Calculated properties

Zr3AlC2 MAX phase was studied in r²SCAN+rVV10, where its calculated electronic band gap equals 0.00 eV. MgZn2Te3 (Cm, No. 8) (uniaxially strained by +3% along [100], zero transverse strain) was studied in PBEsol, where its strain-induced change in total energy equals 5.919 meV/atom and its σ (uniaxial, tension positive) equals 2.090 GPa. TaNb3N4 (Pm, No. 6) was studied in AM05, where its density of states N(E) averaged over approximately E_F ± 0.2 eV equals 0.297 states/eV per atom. Within AM05, a 2D form of carbon (C) (uniaxial strain of +1% in the sheet plane, transverse to the shortest primitive vector) is found to have a strain-induced change in total energy of 2.653 meV/atom and a uniaxial membrane stress (negative in compression) of 3.396 N/m. Within PBE+D3(BJ), HfTi4Se10 (P-3m1, No. 164) ((0001) plane strained biaxially by -0.8%) is found to have a lattice parameter along the a axis of 3.506 Å, a lattice parameter c of 29.48 Å, a ρ of 6.135 g cm⁻³, a mean nearest-neighbour distance of 2.563 Å, a minimum first-shell distance around Ti of 2.545 Å and a largest Ti–ligand distance in the first coordination shell of 2.547 Å. Within GW (G0W0@PBE), Zn3SSeTe (P3m1, No. 156) is found to have a calculated direct band gap of 1.242 eV. A 2D form of BiInSe3 (uniaxial strain of +1.2% in the sheet plane, transverse to the shortest primitive vector) was studied in PBE, where its transverse in-plane strain ε_trans equals -0.425 %. Within WC, Ta2Nb3As5 (R-3m) is found to have a density of states N(E) averaged over approximately E_F ± 0.2 eV of 0.795 states/eV per atom.